Computed values

According to r2SCAN+D3(BJ), Ga4InAlTe3S3 (space group Cm) has an energy of mixing ΔE_mix (reference states: In2Ga4Te3S3 and Al2Ga4Te3S3, both in space group Cm) of -14.58 meV per atom.